Calculations on IrPtZr$_{4}$ (space group P4/mcc) with optPBE-vdW (remark: doubtful: the average over energy may be far from the value at the Fermi level itself, and can even change the other way) yield an average DOS within approximately ±0.4 eV of the Fermi level of 1.185 states/eV per atom.
Calculations on AlCTaZr (space group Imm2) with HSE06 yield an average DOS within approximately ±0.4 eV of the Fermi level of 0.263 states/eV per atom.
Calculations on AuTa$_{2}$ (space group Fmmm) with HSEsol yield a calculated band gap of 0.00 eV.
With PBEsol, we obtain for $\mathrm{Bi_{Hf}}$ in HfO$_{6}$PtSr$_{2}$ (space group C2/m) (1 in 4) a total magnetization of the cell of 0.987 μB and a largest on-site spin moment of 0.090 μB.